Calculated properties

When the intermediate in the aqueous oxidation of the Si-Si bond of Si(SiH3)2(OH)-SiH3 (a cluster model of silicon) by H2O2 with HCl (3 further explicit waters, etchant at 1 mol/L, its parts already together, multistep oxidation; at this point: adduct) is calculated with ωB97M-V/SMD//B3LYP-D4, the WBI(Si–Si_leaving) is 0.83, the IAO net charge q(Si) of the central atom is 0.65 e and the IAO charge q(Si) of the leaving atom is 0.28 e.
We ran ωB97M-V/SMD//B3LYP-D4 on the first transition state in the aqueous oxidation of the Si-Si bond of Si(SiH3)(OH)2-SiH3 (a cluster model of silicon) by H2O2 with HF (3 further explicit waters, etchant at 1 mol/L, its parts already together, multistep oxidation; at this point: Si-O forms and H transfer) and found that its WBI(Si–Si_leaving) is 0.90, its IAO net charge q(Si) of the central atom is 1.08 e, its IAO charge q(Si) of the leaving atom is 0.31 e and its Si-O Wiberg bond order (forming bond) is 0.28.
We ran ωB97M-V/SMD//B3LYP-D4 on the third transition state in the aqueous oxidation of the Si-Si bond of SiH2F-SiH3 (a cluster model of silicon) by HO2⁻ (3 further explicit waters, etchant at 1 mol/L, multistep oxidation; at this point: Si-O forms, Si-Si breaks and O-O breaks) and found that its WBI(Si–Si_leaving) is 0.70, its IAO net charge q(Si) of the central atom is 1.08 e and its IAO charge q(Si) of the leaving atom is 0.27 e.
When the intermediate in the aqueous oxidation of the Si-Si bond of SiH2(OH)-Si(OH)3 (a cluster model of silicon) by HO2⁻ (3 further explicit waters, etchant at 1 mol/L, multistep oxidation; at this point: adduct) is calculated with ωB97M-V/SMD//B3LYP-D4, the WBI(Si–Si_leaving) is 0.85, the IAO net charge q(Si) of the central atom is 0.73 e and the IAO charge q(Si) of the leaving atom is 1.47 e.
We ran ωB97M-V/SMD//B3LYP-D4 on the second transition state in the aqueous cleavage of the Si-Si bond of Si(SiH3)(OH)2-SiH3 (a cluster model of silicon) by NH3 (3 further explicit waters, etchant at 1 mol/L, associative path; at this point: Si-Si breaks) and found that its WBI(Si–Si_leaving) is 0.14, its IAO net charge q(Si) of the central atom is 1.44 e and its IAO charge q(Si) of the leaving atom is -0.24 e.
We ran ωB97M-V/SMD//B3LYP-D4 on the transition state in the aqueous cleavage of the Si-Si bond of SiH(SiH3)2-SiH3 (a cluster model of silicon) by HF (3 further explicit waters, etchant at 1 mol/L, direct path with no adduct; at this point: Si-F forms, Si-Si breaks and 3 H transfers) and found that its WBI(Si–Si_leaving) is 0.10, its IAO net charge q(Si) of the central atom is 0.69 e, its IAO charge q(Si) of the leaving atom is -0.10 e and its Si-F Wiberg bond order (forming bond) is 0.56.
We ran ωB97M-V/SMD//B3LYP-D4 on the second transition state in the aqueous oxidation of the Si-Si bond of SiH(SiH3)(OH)-SiH3 (a cluster model of silicon) by peracetic acid (3 further explicit waters, etchant at 1 mol/L, multistep oxidation; at this point: Si-O forms, Si-Si breaks and O-O breaks) and found that its WBI(Si–Si_leaving) is 0.78, its IAO net charge q(Si) of the central atom is 0.84 e and its IAO charge q(Si) of the leaving atom is 0.33 e.
We ran ωB97M-V/SMD//B3LYP-D4 on the intermediate in the aqueous cleavage of the Si-Si bond of Si(SiH3)(OH)2-SiH3 (a cluster model of silicon) by HF (3 further explicit waters, etchant at 1 mol/L, associative path; at this point: adduct) and found that its WBI(Si–Si_leaving) is 0.91, its IAO net charge q(Si) of the central atom is 1.14 e, its IAO charge q(Si) of the leaving atom is 0.31 e and its Si-F Wiberg bond order (new bond) is 0.41.
We ran ωB97M-V/SMD//B3LYP-D4 on the intermediate in the aqueous oxidation of the Si-Si bond of Si(OH)2-Si on an edge of a ten-atom cage cut from silicon and capped with H, as on a (100) face (a cluster model of silicon) by H2O2 (3 further explicit waters, etchant at 1 mol/L, multistep oxidation; at this point: adduct) and found that its WBI(Si–Si_leaving) is 0.83, its IAO net charge q(Si) of the central atom is 1.23 e and its IAO charge q(Si) of the leaving atom is -0.06 e.
We ran ωB97M-V/SMD//B3LYP-D4 on the first transition state in the aqueous cleavage of the Si-Si bond of Si(SiH3)2(OH)-SiH3 (a cluster model of silicon) by H2F3⁻ (3 further explicit waters, etchant at 1 mol/L, associative path; at this point: Si-F forms and 2 H transfers) and found that its WBI(Si–Si_leaving) is 0.95, its IAO net charge q(Si) of the central atom is 0.62 e, its IAO charge q(Si) of the leaving atom is 0.38 e and its Si-F Wiberg bond order (forming bond) is 0.17.
We ran ωB97M-V/SMD//B3LYP-D4 on the first intermediate in the aqueous cleavage of the Si-Si bond of SiF3-Si(SiH3)3 (a cluster model of silicon) by OH⁻ (3 further explicit waters, etchant at 1 mol/L, associative path; at this point: adduct) and found that its WBI(Si–Si_leaving) is 0.82, its IAO net charge q(Si) of the central atom is 1.70 e, its IAO charge q(Si) of the leaving atom is -0.29 e and its Si-O Wiberg bond order (new bond) is 0.71.
When the second transition state in the aqueous oxidation of the Si-Si bond of SiH(SiH3)2-SiH3 (a cluster model of silicon) by H2O2 with HF (3 further explicit waters, etchant at 1 mol/L, its parts already together, multistep oxidation; at this point: Si-O forms, Si-Si breaks, O-O breaks and 2 H transfers) is calculated with ωB97M-V/SMD//B3LYP-D4, the WBI(Si–Si_leaving) is 0.75, the IAO net charge q(Si) of the central atom is -0.01 e, the IAO charge q(Si) of the leaving atom is 0.63 e and the Si-O Wiberg bond order (forming bond) is 0.14.
We ran ωB97M-V/SMD//B3LYP-D4 on the intermediate in the aqueous oxidation of the Si-Si bond of SiH3-SiH3 (a cluster model of silicon) by H2O2 with NH3 (3 further explicit waters, etchant at 1 mol/L, its parts already together, multistep oxidation; at this point: adduct) and found that its WBI(Si–Si_leaving) is 0.95, its IAO net charge q(Si) of the central atom is 0.50 e, its IAO charge q(Si) of the leaving atom is 0.33 e and its Si-O Wiberg bond order (new bond) is 0.28.
When the second transition state in the aqueous oxidation of the Si-Si bond of Si(SiH3)(PH2)(OH)-SiH3 (a cluster model of silicon with phosphorus) by peracetic acid (3 further explicit waters, etchant at 1 mol/L, multistep oxidation; at this point: Si-O forms, Si-Si breaks and O-O breaks) is calculated with ωB97M-V/SMD//B3LYP-D4, the WBI(Si–Si_leaving) is 0.78, the IAO net charge q(Si) of the central atom is 0.87 e and the IAO charge q(Si) of the leaving atom is 0.34 e.
We ran ωB97M-V/SMD//B3LYP-D4 on the first transition state in the aqueous oxidation of the Si-Si bond of SiF-Si under the dimer of a nine-atom cage cut from Si(100) and capped with H (a cluster model of silicon) by peracetic acid (3 further explicit waters, etchant at 1 mol/L, multistep oxidation; at this point: Si-O forms and H transfer) and found that its WBI(Si–Si_leaving) is 0.94, its IAO net charge q(Si) of the central atom is 0.67 e, its IAO charge q(Si) of the leaving atom is 0.20 e and its Si-O Wiberg bond order (forming bond) is 0.22.
We ran ωB97M-V/SMD//B3LYP-D4 on the second transition state in the aqueous cleavage of the Si-Si bond of SiH2(OH)-SiH2OH (a cluster model of silicon) by OH⁻ (3 further explicit waters, etchant at 1 mol/L, associative path; at this point: Si-Si breaks) and found that its WBI(Si–Si_leaving) is 0.43, its IAO net charge q(Si) of the central atom is 1.21 e and its IAO charge q(Si) of the leaving atom is 0.32 e.